First-principles data

At the r2SCAN meta-GGA level, ruthenium monosilicide [Pm3̄m, no. 221] (stretched along [210], otherwise unconstrained) (remark: past the first instability in r2SCAN) shows a separation of the neighboring ruthenium atoms pulled apart most under tensile loading to 21.2% strain of 3.357 Å and a separation of the neighboring ruthenium atoms pulled apart most under tensile loading to 22.5% strain of 3.412 Å.